cesium gold copper arsenide Cs$_4$AuCuAs$_2$ in C2/m, at 8 GPa / GGA-PBEsol (remark: doubtful) / average electronic part of the relative permittivity: 10.79 / zero-frequency electronic refractive index (directional average): 3.285
potassium tin sulfide KSnS$_3$ in P$\bar{1}$ / GGA-PBEsol / average electronic part of the relative permittivity: 5.489 / zero-frequency electronic refractive index (directional average): 2.343
Cl$_2$O$_2$Sr$_2$Zn in C2/m / HLE16 / average electronic part of the relative permittivity: 2.754 / zero-frequency electronic refractive index (directional average): 1.660
AsB$_2$KO$_6$ in R$\bar{3}$ / r²SCAN+D3(BJ) / average electronic part of the relative permittivity: 2.820 / zero-frequency electronic refractive index (directional average): 1.679 / Δn (n$_e$ − n$_o$): -0.198
CsKIn2Cl6 in R3 / r²SCAN+D3(BJ)-ATM / average electronic part of the relative permittivity: 3.357 / zero-frequency electronic refractive index (directional average): 1.832
calcium tin phosphide CaSnP$_2$ in I$\bar{4}$2d / GGA-PBEsol (remark: doubtful) / average electronic part of the relative permittivity: 10.07 / zero-frequency electronic refractive index (directional average): 3.174
SnC in P42/mnm, +0.5% uniaxial strain along [001] / GGA-PBEsol (remark: doubtful) / average electronic part of the relative permittivity: 9.581 / zero-frequency electronic refractive index (directional average): 3.095
ordered Mg$_{0.25}$Zn$_{0.75}$Te in P$\bar{4}$3m, -3% biaxial strain in the (110) plane / GGA-PBEsol (remark: doubtful) / average electronic part of the relative permittivity: 8.136 / zero-frequency electronic refractive index (directional average): 2.852
Mg$_2$SeSiTe$_3$ in Cm / r²SCAN / average electronic part of the relative permittivity: 5.486 / zero-frequency electronic refractive index (directional average): 2.342
Cd$_3$PbSSe$_2$Te in Cm / r²SCAN / average electronic part of the relative permittivity: 7.184 / zero-frequency electronic refractive index (directional average): 2.680
francium copper titanium telluride Fr$_2$Cu$_2$TiTe$_4$ in C222 / GGA-PBEsol (remark: doubtful) / average electronic part of the relative permittivity: 7.812 / zero-frequency electronic refractive index (directional average): 2.795
hafnium niobium oxide HfNb$_3$O$_6$ in R$\bar{3}$ / GGA-PBEsol (remark: doubtful) / average electronic part of the relative permittivity: 7.046 / zero-frequency electronic refractive index (directional average): 2.655
BrIOSr$_2$ in Ima2 / r²SCAN+D3(BJ) / average electronic part of the relative permittivity: 3.385 / zero-frequency electronic refractive index (directional average): 1.840
BaBiO$_6$SrTa in R3 / SG4 / average electronic part of the relative permittivity: 5.494 / zero-frequency electronic refractive index (directional average): 2.344 / Δn (n$_e$ − n$_o$): -0.048
Ag2PbCdCl6 in R3 / r²SCAN / average electronic part of the relative permittivity: 3.908 / zero-frequency electronic refractive index (directional average): 1.977 / Δn (n$_e$ − n$_o$): -0.021
ordered Rb$_{0.5}$Li$_{0.5}$AgTe in P$\bar{3}$m1 / GGA-PBEsol (remark: doubtful) / average electronic part of the relative permittivity: 8.727 / zero-frequency electronic refractive index (directional average): 2.954